Lu₂ZrTiO₇ in Imma, orthorhombic; DFT-LDA (remark: doubtful: it includes the strain energy of another functional's geometry); mixing enthalpy with respect to Fd3̄m Lu₂Ti₂O₇ and Fd3̄m Lu₂Zr₂O₇: 2.218 meV atom⁻¹
FeMn₂S₄ in Cm, monoclinic; HSE12; maximum site-projected spin moment: 4.119 μ_B